dissociation of SiF* into F* and Si* on Si-terminated C54 TiSi2(111) | rev-vdW-DF2 (remark: the surface itself rearranges) | F-Si distance in the transition state (breaking bond): 1.90 Å | magnitude of the transition state's imaginary frequency (rigid slab): 165 cm-1 | net Bader charge on the adsorbate in the transition state: -0.66 e | zero-point correction to the forward barrier: -0.03 eV
SiH2F_ad → SiH2_ad + F_ad on IrSi (011) (Si-terminated, axes b < a < c) | rev-vdW-DF2 (remark: the saddle has no imaginary mode on a rigid slab) | F-Si distance in the transition state (breaking bond): 1.86 Å | net Bader charge on the adsorbate in the transition state: 0.16 e | zero-point correction to the forward barrier: -0.01 eV
dissociation of adsorbed SiF into adsorbed F and adsorbed Si on the Si-terminated Mo5Si3(110) surface | rev-vdW-DF2 (remark: the saddle has no imaginary mode on a rigid slab) | F-Si distance in the transition state (breaking bond): 2.04 Å | net Bader charge on the adsorbate in the transition state: -0.60 e | zero-point correction to the forward barrier: -0.04 eV